Simulation summary

With HSE06 + spin-orbit coupling, we obtain for electrons in hexagonal Li3P (space group P63/mmc) a S at carrier concentration 1e+18 cm⁻³ and T = 600 K of -489 uV/K, a S at carrier concentration 1e+19 cm⁻³ and T = 600 K of -294 uV/K and a S at carrier concentration 1e+20 cm⁻³ and T = 600 K of -121 uV/K.